Calculated properties

- AcAs in Fm-3m: HSE06 formation energy -1.72 eV/atom